Calculated properties

Y2RuZn4 (space group P4/nmm, No. 129), 99Ru Mössbauer spectrum
functional: DFT-r2SCAN
isomer shift against Ru metal (Ru): -0.44 mm/s
quadrupole coupling (Ru): 1.11 mm/s
field gradient Vzz (Ru): 14.4 ×10²¹ V/m²
field gradient's asymmetry (Ru): 0.00

C18H30Cl2O2P2PtS2 (space group P-1, No. 2)
functional: r2SCAN+rVV10
mean Bader basin volume (Cl): 29.7 Å³